Simulation summary

PBEsol on HSE06 geometries predicts that the Mo$_{Al}$ defect in wurtzite aluminum nitride in P6$_{3}$mc (charge -1, spin 2, about C1 symmetry, nucleus: Al with 4 N at 1.86 to 1.91 Å, 3.13 Å from the atom with the most spin) (remark: the isotropic part lacks core polarization) has a ²⁷Al Fermi contact coupling A$_{iso}$ of 6.86 MHz and a ²⁷Al anisotropic hyperfine constant b (A∥ = a + 2b) of 0.43 MHz.
PBEsol on HSE06 geometries predicts that the Ni$_{Al}$ defect in alpha-aluminum oxide (charge -1, spin 1, about C3 symmetry, nucleus: Al with 6 O at 1.83 to 2.01 Å, 2.76 Å from the atom with the most spin, mean of 3 alike) (remark: the isotropic part lacks core polarization) has a ²⁷Al Fermi contact coupling A$_{iso}$ of -2.06 MHz and a ²⁷Al anisotropic hyperfine constant b (A∥ = a + 2b) of 0.80 MHz.